DFT results

* ZnSnAl4O8 in C2/m: GLLB-SC calculated minimum direct band gap 2.272 eV